With r2SCAN, we obtain for S at the asymmetric 70° grain boundary (10 -6 -4 1)/(8 -6 -2 -9) in hcp Ru (lowest arrangement found, 1.99 solute atoms per nm²) (remark: the solute changed the boundary's structure) a minimum S–Ru separation of 2.17 Å, an average Bader charge of the sulfur solutes of -0.56 e and a mean Voronoi cell volume of solute S of 13.0 Å^3.
Calculations on the gas-phase dissociative electron attachment e⁻ + c-C5HF7 → C5HF6⁻ (SMILES F[C]1C(F)=CC(F)(F)C1(F)F) + F (parent molecule: 1,3,3,4,4,5,5-heptafluorocyclopentene) with PBE0-D3(BJ)//ωB97X-D3(BJ) (remark: not checked against measurements) yield a thermochemical reaction threshold ΔE(0 K) of 2.29 eV.